α-cristobalite SiO₂(101) surface with 4.9 single silanol groups per nm², C atom (in C8H17FeN2; bonded to 2 N and C) of the adsorbed product of the step O-H* + Fe(iPr-amd)2 → O-Fe(iPr-amd)* + HiPr-amd (iPr-amd = N,N'-diisopropylacetamidinato), surface concentration Γ = 0.61 nm⁻² by HSE06 ΔSCF on r2SCAN+rVV10 geometries (remark: its lab check passed, but had no case like this; the product may have lower forms; less sure, as electrons probably drifted into a level that the hole pulls down) → C 1s BE (vs. E_vac of the adsorbate-free surface, one-point calibration to experiment) 292.13 eV
non-crystalline HfO₂ carrying 6.7 fluorine atoms per nm² of surface, C atom (bonded to 3 H and C; 0.6 Å above the adsorbate-free surface's top heavy atom; one of 2 alike) of intact adsorbed AlEt3, surface concentration Γ = 0.84 nm⁻² by HSE06 ΔSCF on r2SCAN+rVV10 geometries (remark: its lab check passed, but had no case like this; one small patch, and a learned potential made the glass; the surface is metastable, as it has a lower form) → C 1s BE (vs. E_vac of the adsorbate-free surface, one-point calibration to experiment) 289.88 eV